Pt3Ni4Ge4 in P3m1, Pd substituting for Pt (14-fold site), 1 in 9 by r2SCAN+rVV10 → mean density of states in a window of roughly ±0.4 eV centred on E_F 0.436 states/eV per atom
YTi2Pd9 in P4/mmm, no. 123 by HISS → mean density of states in a window of roughly ±0.4 eV centred on E_F 0.139 states/eV per atom